r2SCAN+rVV10 predicts that orthorhombic Fe2LaPN [Cmcm] has a volume of 13.3 Å³/atom.

r²SCAN gives sulfur replacing fluorine in rhombohedral MoRaF6 [R-3m] (on 1 of 18 sublattice sites) a total magnetic moment per cell of 5 μ_B and a largest local spin magnetic moment μ_spin of 1.247 μ_B.

r2SCAN+D3(BJ) gives orthorhombic SnTi2Ba3O9 [Cmm2] a calculated maximum bandgap in the neighbourhood of the Fermi energy of 2.900 eV and a calculated energy of the lowest unoccupied state relative to the highest occupied state of 2.900 eV.

optB88-vdW predicts that orthorhombic Al2GeSe [Pmmm] has a calculated band-gap energy of 0.00 eV.

r2SCAN+D3(BJ) predicts that a neutral ruthenium-on-aluminum antisite (next to 6 Al and 8 Ru) in orthorhombic Al4PdRu3 [Pmmm] (32-atom cell, μi = μi(pure element)) has an E_f of 2.84 eV.

r²SCAN gives orthorhombic Pd2Ni2Pt4Mg [Imm2] (remark: doubtful) a formation energy from the elements of -0.24 eV per atom.

SevenNet-0 (machine-learned potential) gives S substituting for O (site 2 of 6) in Ca4LaB3O10 [Cm] (1 in 20) a ΔE_sub of 3.74 eV.

r2SCAN+SOC gives a neutral zinc-on-mercury antisite (site 1 of 2) in rhombohedral Zn2HgS3 [R3] (24-atom cell, μi = μi(pure element)) an E_f of -1.57 eV.

PET-OMAD-S (machine-learned potential) gives YGa3 [R-3m] a volume of 18.6 Å³/atom.

MGGAC gives monoclinic Ni2Co4Mn [Cm] a net spin moment of 1.67 Bohr magnetons per atom.

PET-OMat-S (machine-learned potential) gives orthorhombic Ni6PtCo4Fe [Immm] a formation energy from the elements of -0.04 eV per atom.

PBEsol gives cobalt replacing chromium (site 2 of 2) in orthorhombic MoWCr2C4 [Pmm2] (on 1 of 8 sublattice sites) a ΔE_sub of 1.68 eV.